r²SCAN predicts that the W Σ3(111) grain boundary with S substituted at the tight site has a segregation energy per defect of -3.22 eV, a boundary energy of -0.35 J/m², an excess volume of 0.917 Å and a specific resistance of 1.727 fΩ m².

r²SCAN predicts that the Ru (10-11) grain boundary with O at interstitial site 1 has a segregation energy per defect of -1.28 eV, a boundary energy of -0.986 J/m², an excess volume of 0.598 Å and a specific resistance of 0.8275 fΩ m².

r²SCAN predicts that a Σ11(113) grain boundary in Co with N in hole 1 has a segregation energy per defect of -0.235 eV, a boundary energy of 0.189 J/m², an excess volume of 0.407 Å and a specific resistance of 0.9141 fΩ m².

r²SCAN gives a Σ3(112) grain boundary in W with P in hole 1 a segregation energy per defect of -1.05 eV, an excess volume of 1.01 Å and a specific resistance of 1.301 fΩ m².

PET-MAD (a learned potential, grain ang: 15, relaxed ang: 10) predicts that the Σ5(210) Rh GB co-doped with S (interstitial position 1) and Si (compact substitutional position) has a segregation energy per defect of -1.33 eV, a boundary energy of -1.25 J/m² and an excess volume of 1.56 Å.

r²SCAN gives variant 2 of the Ru (10-13) GB with S replacing the host atoms at the large-volume site and the small-volume site a segregation energy per defect of -1.71 eV, a boundary energy of -1.35 J/m², an excess volume of 1.29 Å and a specific resistance of 0.7248 fΩ m².

PET-MAD (a learned potential) gives the Cu Σ9(221) GB with S substituted at the large-volume site in a 2× supercell a segregation energy per defect of -0.41 eV and an excess volume of 0.603 Å.

PET-MAD (a learned potential) gives a Σ27(115) grain boundary in Rh with F for its roomy atom and its tight atom taken out a segregation energy per defect of -1.61 eV, a boundary energy of 0.147 J/m² and an excess volume of 1.01 Å.

PET-MAD (a learned potential, grain ang: 18, relaxed ang: 12) predicts that the C-segregated Σ3(112) Mo GB (2-fold cell, interstitial site 1) has a segregation energy per defect of -1.28 eV and an excess volume of 0.298 Å.

PET-MAD (a learned potential) gives a Σ9(221) iridium bicrystal with silicon occupying grain-boundary interstice 1 a segregation energy per defect of -0.78 eV, a boundary energy of 0.604 J/m² and an excess volume of 0.680 Å.

PET-MAD (a learned potential, grain ang: 15, relaxed ang: 11) predicts that a Σ13(320) grain boundary in Rh with S at interstitial site 1, Si at the roomy substitutional site and P at the tight substitutional site has a segregation energy per defect of -1.29 eV, a boundary energy of -0.951 J/m² and an excess volume of 1.72 Å.

PET-MAD (a learned potential) gives a Σ5(210) grain boundary in Cu with C for its tight atom a segregation energy per defect of -0.513 eV, a boundary energy of 0.396 J/m² and an excess volume of 0.529 Å.